Task: estimate the DFT-r2SCAN result for tetragonal Cu4TlS3 [P4/mmm].
Answer: formation energy -0.30 eV per atom

Q: What does r2SCAN+U give for triclinic CoBaP2O7 [P-1]?
A: The formation energy is -2.64 eV per atom.

Task: estimate the DFT-r2SCAN result for HP-clinoenstatite MgSiO3.
Answer: formation energy -3.06 eV per atom
In experiments on MgSiO3 (I), the formation enthalpy is -1548.9 kJ/mol (298.15 K, HF solution calorimetry).

Q: What does r2SCAN+rVV10 give for a random alloy of MoSe0.5Te1.5 [P63/mmc]?
A: The formation energy is -0.41 eV per atom.